Computed values

Ag diffusion along the Cu(111)/Si-terminated 3C-SiC(111) coincidence interface, 13:9 surface unit cells, twist angle 13.9°, in-plane strain in SiC of -1.4% and -1.4% by RPBE (remark: the same calculation in r2SCAN missed its lab check; an idealized interface) -> migration barrier of the pair of substitutional Ag and a vacancy on Cu sites (along [-101]) 0.63 eV, migration barrier of the pair of substitutional Ag and a vacancy on Cu sites (along [1-21]) 0.63 eV